Simulation summary

Q: What does r2SCAN meta-GGA give for the (110) face of Co-Cu-Al compound CoCu3Al4 (space group P4/mmm) (6.2 Å film)?
A: The mean nearest-neighbor separation is 2.512 Å, the separation of the film's two opposite outermost atomic planes is 4.264 Å and the smallest interatomic separation is 2.434 Å.

Q: What does r2SCAN meta-GGA give for the (001) face of Ta-Rh compound TaRh2 (space group Cmcm) (3.9 Å film)?
A: The mean nearest-neighbor separation is 2.524 Å, the separation of the film's two opposite outermost atomic planes is 2.252 Å and the smallest interatomic separation is 2.514 Å.

Q: What does DFT (PBEsol) give for a (010) film of ScAlO3 (about 8 Å thick (on the ordered crystal's own axes), with In for the outermost Sc)?
A: The mean nearest-neighbor separation is 1.828 Å, the separation of the outermost nuclei along the surface normal is 6.718 Å and the shortest interatomic distance between a substituted site and the remainder of the film is 2.062 Å.

Q: What does r2SCAN meta-GGA give for the (10-11) face of Fe-Ga compound Fe3Ga2 (space group R-3m) (16.7 Å film)?
A: The mean nearest-neighbor separation is 2.467 Å, the separation of the film's two opposite outermost atomic planes is 16.45 Å and the smallest interatomic separation is 2.383 Å.

Q: What does r2SCAN+D3(BJ) give for a 2D slab of Hf2STe3 (space group C2/m) (3 layers)?
A: The mean nearest-neighbor separation is 2.698 Å, the separation of the outermost nuclei along the surface normal is 17.82 Å and the average spacing between neighboring layers is 6.995 Å.

Task: estimate the r2SCAN meta-GGA result for the (110) face of Hf-Ru-Zn compound Hf4RuZn3 (space group P4/mmm) (11.5 Å film).
Answer: mean nearest-neighbor separation 2.784 Å, separation of the film's two opposite outermost atomic planes 9.537 Å and smallest interatomic separation 2.635 Å

Q: What does HSE06 hybrid DFT give for SrSeO3 (100) (space group Pnma) (12.5 Å film)?
A: The mean nearest-neighbor separation is 1.876 Å, the separation of the film's two opposite outermost atomic planes is 10.86 Å and the smallest interatomic separation is 1.671 Å.

Task: estimate the r2SCAN meta-GGA result for the (110) surface of Ag3Cu2 (space group I4/mmm) (7.9 Å film).
Answer: mean nearest-neighbor separation 2.579 Å, separation of the film's two opposite outermost atomic planes 6.235 Å and smallest interatomic separation 2.382 Å